{"compound": "α-cristobalite SiO2(101) surface with a single-silanol density of 4.9 nm⁻²", "system": "reaction O-InMe2* + H2O + H2O → O-InMe(OH)* + CH4 + H2O (co-reactant's ligand exchange; following O-H* + InMe3 → O-InMe2* + CH4; the grafted In is bonded to one O and one OH of the surface), slab model with a 1.63 nm² lateral cell", "method": "rev-vdW-DF2//r2SCAN+rVV10", "remark": "r2SCAN+rVV10 missed its lab check on barriers", "activation energy from the adsorbed state [eV]": 1.11, "ΔE_TS with reactants at infinite separation as reference [eV]": -0.11, "reverse activation barrier measured from the adsorbed final state [eV]": 1.72, "energetic span δE, max(E_j − E_i) with state j after state i, desorption included [eV]": 1.12}
{"compound": "H-terminated Si(100)-(2×1) with one H per dimer atom", "system": "reaction Si-H* + InMe3 → Si-InMe2* + CH4 (ligand exchange on a hydrogen-ended surface), slab model with a 1.18 nm² lateral cell", "method": "ωB97M-V//r2SCAN+rVV10", "remark": "not checked against measurements", "activation energy from the adsorbed state [eV]": 1.37, "ΔE_TS with reactants at infinite separation as reference [eV]": 0.84, "reverse activation barrier measured from the adsorbed final state [eV]": 2.23, "energetic span δE, max(E_j − E_i) with state j after state i, desorption included [eV]": 1.37}